Simulation summary

When Sn2SSe3 (space group C2/m) (-2% biaxial strain in the (100) plane) is calculated with PBE+D3(BJ) (remark: doubtful), the orientationally averaged effective hole mass (harmonic average) is 0.454 m_0.
When GeSi11 (space group P3m1) is calculated with r2SCAN+SOC, the orientationally averaged effective hole mass (harmonic average) is 0.225 m_0.
When In2CuLiSe4 (space group I-4) (under biaxial strain of -1% in the (001) plane) is calculated with MS2, the orientationally averaged effective hole mass (harmonic average) is 0.312 m_0.
When Sc2YLaO6 (space group Cm) (uniaxial [100] strain of +1.5%) is calculated with DFT (PBEsol) (remark: doubtful), the orientationally averaged effective hole mass (harmonic average) is 1.705 m_0.
We ran DFT (PBEsol) on Zn2Mg3O5 (space group R-3m) (remark: doubtful) and found that its orientationally averaged effective hole mass (harmonic average) is 1.183 m_0.
When ZnSiN2 (space group P3m1) is calculated with DFT (PBE), the orientationally averaged effective hole mass (harmonic average) is 0.589 m_0, the isotropic shear modulus μ (Hill approximation) is 91.43 GPa, the VRH Young's modulus is 231.9 GPa, the elastic stiffness coefficient c11 is 299.4 GPa and the elastic stiffness coefficient c12 is 113.1 GPa.
When Ca4PSbO (space group I4mm) is calculated with DFT (PBE), the orientationally averaged effective hole mass (harmonic average) is 0.339 m_0.
We ran DFT (LDA) on InY2N3 (space group C2/m) and found that its orientationally averaged effective hole mass (harmonic average) is 0.486 m_0.
When SnGeO4 (space group P2_1/c) is calculated with DFT (PBE), the orientationally averaged effective hole mass (harmonic average) is 1.508 m_0.
When Zn2STe (space group P3m1) is calculated with DFT (PBEsol) (remark: doubtful: the gap is so narrow that the bands may be inverted), the orientationally averaged effective hole mass (harmonic average) is 0.217 m_0.
When MgCdSSe (space group P3m1) (uniaxial [1-100] strain of +1.5%) is calculated with DFT (PBE), the orientationally averaged effective hole mass (harmonic average) is 0.408 m_0, the energy relative to the unstrained structure is 0.799 meV per atom and the uniaxial stress (tension positive) is 0.715 GPa.
We ran DFT (PBE) on Hf3SnO8 (space group P-4m2) (remark: doubtful) and found that its orientationally averaged effective hole mass (harmonic average) is 1.431 m_0.
When AlBa2SbO6 (space group P4/mmm) is calculated with r2SCAN+D3(BJ)-ATM (remark: doubtful), the orientationally averaged effective hole mass (harmonic average) is 1.436 m_0.
When Sb2PAsS6 (space group Cm) is calculated with DFT (PBE), the orientationally averaged effective hole mass (harmonic average) is 0.755 m_0.
When a sheet of ZnH2O2 is calculated with MS2 (remark: doubtful), the orientationally averaged effective hole mass (harmonic average) is 1.274 m_0.
When Ruddlesden-Popper TiSr2O4 (P = 8 GPa) is calculated with DFT (PBEsol), the orientationally averaged effective hole mass (harmonic average) is 1.402 m_0.
When Zn2RbBO3F2 (space group R32) is calculated with DFT (PBE), the orientationally averaged effective hole mass (harmonic average) is 2.030 m_0.
We ran DFT (r2SCAN) on Ti3SrBa2O9 (space group P4/mmm) (remark: doubtful) and found that its orientationally averaged effective hole mass (harmonic average) is 1.237 m_0.
We ran DFT (LDA) on In4GeO8 (space group C2/m) (remark: doubtful) and found that its orientationally averaged effective hole mass (harmonic average) is 4.245 m_0.
When AlYN2 (space group P3m1) is calculated with DFT (PBEsol), the orientationally averaged effective hole mass (harmonic average) is 1.904 m_0.
When AlGaCu2O4 (space group P-3m1) is calculated with vdW-DF-C09 (remark: doubtful), the orientationally averaged effective hole mass (harmonic average) is 4.629 m_0.
We ran DFT (PBEsol) on LiHTa2O6 (space group R3) and found that its orientationally averaged effective hole mass (harmonic average) is 1.774 m_0.
We ran DFT (r2SCAN) on ScAlO3 (space group R3m) and found that its orientationally averaged effective hole mass (harmonic average) is 1.023 m_0.
When Sc2CdO4 (space group Fd-3m) is calculated with DFT (PBE) (remark: doubtful), the orientationally averaged effective hole mass (harmonic average) is 0.888 m_0.
When PbMgSe2 (space group P3m1) (at 2 GPa) is calculated with DFT (PBE), the orientationally averaged effective hole mass (harmonic average) is 0.533 m_0.
When SiGe5N8 (space group Pm) is calculated with DFT (LDA), the orientationally averaged effective hole mass (harmonic average) is 1.326 m_0.
When HfAl2SrO6 (space group R32) is calculated with DFT (PBEsol) (remark: doubtful), the orientationally averaged effective hole mass (harmonic average) is 1.064 m_0.
We ran PBEsol+D3(BJ) on BiAlO3 (space group R3m) (at 5 GPa) and found that its orientationally averaged effective hole mass (harmonic average) is 1.384 m_0.
We ran DFT (PBE) on YScO3 (space group R32) (remark: doubtful) and found that its orientationally averaged effective hole mass (harmonic average) is 1.947 m_0.
When Al2Ga3N5 (space group R3m) (under biaxial strain of +0.75% in the (0001) plane) is calculated with r2SCAN+rVV10, the orientationally averaged effective hole mass (harmonic average) is 0.568 m_0.
We ran DFT (PBEsol) on AlBN2 (space group P-4m2) (under biaxial strain of -1% in the (100) plane) (remark: doubtful) and found that its orientationally averaged effective hole mass (harmonic average) is 0.731 m_0.
We ran DFT (PBE) on thortveitite (Sc2Si2O7) (space group C2/m) and found that its orientationally averaged effective hole mass (harmonic average) is 3.293 m_0.